First-principles data

Calculations on a single gas-phase pair of neutral Ar and Pt atoms (lowest-lying electronic state obtained) with scalar-relativistic r2SCAN yield a highest occupied molecular orbital (HOMO) energy at r = 1.3 Å of -5.85 eV, a highest occupied molecular orbital (HOMO) energy at r = 1.4 Å of -5.81 eV, a highest occupied molecular orbital (HOMO) energy at r = 1.5 Å of -5.82 eV, a highest occupied molecular orbital (HOMO) energy at r = 1.6 Å of -5.82 eV, a highest occupied molecular orbital (HOMO) energy at r = 1.8 Å of -5.47 eV and a highest occupied molecular orbital (HOMO) energy at r = 2 Å of -4.97 eV. Calculations on an isolated pair of neutral Ti and Pb atoms (lowest electronic state found) with scalar-relativistic r2SCAN yield a highest occupied molecular orbital (HOMO) energy at r = 0.7 Å of -3.49 eV, a highest occupied molecular orbital (HOMO) energy at r = 0.8 Å of -3.57 eV, a highest occupied molecular orbital (HOMO) energy at r = 0.9 Å of -3.77 eV, a highest occupied molecular orbital (HOMO) energy at r = 1 Å of -3.49 eV, a highest occupied molecular orbital (HOMO) energy at r = 1.1 Å of -4.35 eV and a highest occupied molecular orbital (HOMO) energy at r = 1.2 Å of -4.11 eV. With scalar-relativistic r2SCAN, we obtain for a single gas-phase pair of neutral S and Rb atoms (lowest-lying electronic state obtained) a highest occupied molecular orbital (HOMO) energy at r = 1.1 Å of -2.54 eV, a highest occupied molecular orbital (HOMO) energy at r = 1.2 Å of -2.51 eV, a highest occupied molecular orbital (HOMO) energy at r = 1.3 Å of -2.50 eV, a highest occupied molecular orbital (HOMO) energy at r = 1.4 Å of -2.51 eV, a highest occupied molecular orbital (HOMO) energy at r = 1.5 Å of -2.56 eV and a highest occupied molecular orbital (HOMO) energy at r = 1.6 Å of -2.35 eV. Calculations on a single gas-phase pair of neutral Zr and Ru atoms (lowest-lying electronic state obtained) with scalar-relativistic r2SCAN yield a highest occupied molecular orbital (HOMO) energy at r = 0.7 Å of -2.57 eV, a highest occupied molecular orbital (HOMO) energy at r = 0.8 Å of -3.18 eV, a highest occupied molecular orbital (HOMO) energy at r = 0.9 Å of -3.46 eV, a highest occupied molecular orbital (HOMO) energy at r = 1 Å of -3.50 eV, a highest occupied molecular orbital (HOMO) energy at r = 1.1 Å of -3.48 eV and a highest occupied molecular orbital (HOMO) energy at r = 1.2 Å of -3.46 eV. With scalar-relativistic r2SCAN, we obtain for an isolated pair of neutral Na and La atoms (lowest electronic state found) a highest occupied molecular orbital (HOMO) energy at r = 0.5 Å of -2.99 eV, a highest occupied molecular orbital (HOMO) energy at r = 0.6 Å of -3.80 eV, a highest occupied molecular orbital (HOMO) energy at r = 0.7 Å of -3.10 eV, a highest occupied molecular orbital (HOMO) energy at r = 0.8 Å of -2.78 eV, a highest occupied molecular orbital (HOMO) energy at r = 0.9 Å of -2.79 eV and a highest occupied molecular orbital (HOMO) energy at r = 1 Å of -2.74 eV. With scalar-relativistic r2SCAN, we obtain for a single gas-phase pair of neutral Zr and Ag atoms (lowest-lying electronic state obtained) a highest occupied molecular orbital (HOMO) energy at r = 2.2 Å of -3.60 eV and a highest occupied molecular orbital (HOMO) energy at r = 2.4 Å of -3.63 eV. With scalar-relativistic r2SCAN, we obtain for a single gas-phase pair of neutral H and I atoms (lowest-lying electronic state obtained) a highest occupied molecular orbital (HOMO) energy at r = 0.25 Å of -8.22 eV, a highest occupied molecular orbital (HOMO) energy at r = 0.3 Å of -8.15 eV, a highest occupied molecular orbital (HOMO) energy at r = 0.35 Å of -8.14 eV, a highest occupied molecular orbital (HOMO) energy at r = 0.4 Å of -8.14 eV, a highest occupied molecular orbital (HOMO) energy at r = 0.45 Å of -8.13 eV and a highest occupied molecular orbital (HOMO) energy at r = 0.5 Å of -8.08 eV. With scalar-relativistic r2SCAN, we obtain for an isolated pair of neutral C and P atoms (lowest electronic state found) a highest occupied molecular orbital (HOMO) energy at r = 0.07 Å of -2.78 eV, a highest occupied molecular orbital (HOMO) energy at r = 0.1 Å of -2.65 eV, a highest occupied molecular orbital (HOMO) energy at r = 0.125 Å of -2.53 eV, a highest occupied molecular orbital (HOMO) energy at r = 0.15 Å of -2.53 eV, a highest occupied molecular orbital (HOMO) energy at r = 0.2 Å of -1.05 eV and a highest occupied molecular orbital (HOMO) energy at r = 0.25 Å of -1.93 eV. Calculations on a single gas-phase pair of neutral Zr and I atoms (lowest-lying electronic state obtained) with scalar-relativistic r2SCAN yield a highest occupied molecular orbital (HOMO) energy at r = 2.4 Å of -3.45 eV. Calculations on a single gas-phase pair of neutral Be and K atoms (lowest-lying electronic state obtained) with scalar-relativistic r2SCAN yield a highest occupied molecular orbital (HOMO) energy at r = 0.07 Å of -3.57 eV, a highest occupied molecular orbital (HOMO) energy at r = 0.1 Å of -3.36 eV, a highest occupied molecular orbital (HOMO) energy at r = 0.125 Å of -3.29 eV, a highest occupied molecular orbital (HOMO) energy at r = 0.15 Å of -3.26 eV, a highest occupied molecular orbital (HOMO) energy at r = 0.2 Å of -3.23 eV and a highest occupied molecular orbital (HOMO) energy at r = 0.25 Å of -3.17 eV. With scalar-relativistic r2SCAN, we obtain for a single gas-phase pair of neutral H and La atoms (lowest-lying electronic state obtained) a highest occupied molecular orbital (HOMO) energy at r = 0.05 Å of -3.12 eV, a highest occupied molecular orbital (HOMO) energy at r = 0.07 Å of -3.10 eV, a highest occupied molecular orbital (HOMO) energy at r = 0.1 Å of -2.86 eV, a highest occupied molecular orbital (HOMO) energy at r = 0.125 Å of -3.11 eV, a highest occupied molecular orbital (HOMO) energy at r = 0.15 Å of -3.37 eV and a highest occupied molecular orbital (HOMO) energy at r = 0.2 Å of -3.36 eV. With scalar-relativistic r2SCAN, we obtain for a single gas-phase pair of neutral Br and Tc atoms (lowest-lying electronic state obtained) a highest occupied molecular orbital (HOMO) energy at r = 2.2 Å of -4.07 eV.